| formula | symmetry | system | method | remark | surface energy [J/m2] |
|---|---|---|---|---|---|
| MoTeSe (11-28) | P63mc | - | r2SCAN+rVV10 | - | 0.87 |
| Cs2Te2S | P21 | (11-1) surface | r2SCAN+rVV10 | - | 0.25 |
| SrBaSi (331) | F-43m | - | r2SCAN+rVV10 | - | 0.58 |
| In4HgP4S (10-11) | R3m | - | r2SCAN+rVV10 | - | 0.92 |
| Cd5Te4S | R3m | (01-12) surface | DFT-r2SCAN | - | 0.31 |
| Al3Mg (10-14) | R-3m | - | DFT-r2SCAN | - | 0.72 |
| NbV2Si | P42/mmc | (001) surface | DFT-r2SCAN | - | 2.23 |
| Sn2InCl5 (213) | I4/mcm | - | r2SCAN+rVV10 | - | 0.26 |
| Sn2As3P | Cm | (021) surface | DFT-r2SCAN | - | 0.49 |
| Bi3Pb4 (310) | I-43d | - | r2SCAN+rVV10 | - | 0.47 |
| AlGaCa2O5 (211) | Ima2 | - | DFT-r2SCAN | - | 1.50 |
| In2BiTe4 (110) | I4/m | - | r2SCAN+rVV10 | - | 0.32 |
| Ba2MgAsP | Cmc21 | (001) surface | r2SCAN+rVV10 | may be polar | 0.79 |
| orthorhombic ZnSb | Pbca | (100) surface | DFT-r2SCAN | - | 0.42 |
| HoTaC2 | R-3m | (10-14) surface | DFT-r2SCAN | - | 1.40 |
| Al5SrSi (100) | P4/mmm | - | DFT-r2SCAN | - | 0.24 |
| SnHfTe3 (101) | Fddd | - | DFT-r2SCAN | - | 0.19 |
| Cs2RbFeF6 | Fm-3m | (100) surface | r2SCAN+U | - | 0.37 |
| WCrNi2O8 (101) | Pmmn | - | DFT-r2SCAN | - | 0.57 |
| ScTc2SiC | Cmcm | (110) surface | DFT-r2SCAN | - | 2.12 |
| Ti2LiN3 (10-1) | C2/c | - | DFT-r2SCAN | - | 1.18 |
| Hf2N2Cl (0001) | P-3m1 | - | DFT-r2SCAN | - | 0.19 |
| GaScMnS4 (110) | Pnma | - | DFT-r2SCAN | - | 0.71 |
| ZnPdMg2Ge2 (001) | P-4m2 | - | DFT-r2SCAN | - | 0.79 |